Calculations on AgAlBrGaS3 (Cm) (1 + 1 superlattice) with HSE06 yield an average distance d_avg from Ga to the 4 nearest atoms of 2.292 Å and an average distance d_avg from Al to the 4 nearest atoms of 2.281 Å.
With HSE06, we obtain for AgCuGa2Se2Te2 (C2) an average distance d_avg from Ga to the 4 nearest atoms of 2.537 Å.